Mg4AsBr3Cl2 (P-62m, no. 189) by DFT-PBEsol -> shear modulus (Hill average) 10.84 GPa, Young's modulus (Hill average) 29.25 GPa, elastic constant C11 44.17 GPa, elastic constant C12 36.46 GPa, elastic constant C13 12.16 GPa, elastic constant C33 80.53 GPa
InAlO3 (R32, no. 155) by MACE-MPA-0 (machine-learned potential) -> shear modulus (Hill average) 86.39 GPa, Young's modulus (Hill average) 224.4 GPa, elastic constant C11 331.7 GPa, elastic constant C12 156.4 GPa, elastic constant C13 109.3 GPa, elastic constant C33 277.4 GPa
Cd3ZnSe2Te2 (Cmm2) by PET-MAD-S 1.6 (machine-learned potential) -> shear modulus (Hill average) 16.95 GPa, Young's modulus (Hill average) 45.10 GPa, Poisson's ratio (Hill average) 0.330, longitudinal speed of sound in a polycrystal 3.458 km/s, transverse speed of sound in a polycrystal 1.740 km/s, elastic Debye temperature 186.4 K
FeCu (P4/mmm) by EAM (force field) -> shear modulus (Hill average) 33.96 GPa, Young's modulus (Hill average) 93.25 GPa, elastic constant C11 211.6 GPa, elastic constant C12 44.53 GPa, elastic constant C13 110.7 GPa, elastic constant C33 145.8 GPa